FeCo (100) surface [Cmmm, orthorhombic], 8.3-Å-thick slab | WC (remark: doubtful: it includes the strain energy of another functional's geometry) | surface energy 3.5 J/m²